Simulation summary

reaction Ir(MeCp)(chd)* → Ir(chd)* + (MeCp)* on Ir(100), chd: 1,3-cyclohexadiene by harmonic transition-state theory on RPBE//rev-vdW-DF2 (remark: an adsorbate's ring lies on the surface, and has nearly left its metal) => 200 °C forward rate constant, log10(k/s⁻¹) 8.9, 300 °C forward rate constant, log10(k/s⁻¹) 9.7, 400 °C forward rate constant, log10(k/s⁻¹) 10.3
reaction Rh(hfac)(CO)2* → Rh(CO)2* + hfac* on Rh(211) precovered with 11.2 B per nm², 1.78 nm² cell, hfac: hexafluoroacetylacetonate by harmonic transition-state theory on rev-vdW-DF2 (remark: this method missed its lab check on clean surfaces' barriers; the surface itself rearranges; DFT didn't follow the whole path; may be too fast, as any rise to the separated fragments isn't counted) => 200 °C forward rate constant, log10(k/s⁻¹) 4.9, 300 °C forward rate constant, log10(k/s⁻¹) 6.3, 400 °C forward rate constant, log10(k/s⁻¹) 7.4, log10 of the reactive sticking coefficient at 300 °C 0.0
CH$_3$CH$_2$OH(ads) → CH$_2$CH$_2$OH(ads) + H(ads) on Mo(110) at a CH$_2$CHCHCH$_2$ precoverage of 1.8 nm⁻², slab cell with a surface area of 1.12 nm² by harmonic transition-state theory on rev-vdW-DF2 (remark: this method missed its lab check on clean surfaces' barriers; the layer has a lower arrangement that the search missed) => 200 °C forward rate constant, log10(k/s⁻¹) 5.8, 300 °C forward rate constant, log10(k/s⁻¹) 7.0, 400 °C forward rate constant, log10(k/s⁻¹) 7.8, log₁₀(k_−1/s⁻¹), reverse step, per site with θ = 1 for each reacting adsorbate, T = 300 °C 1.7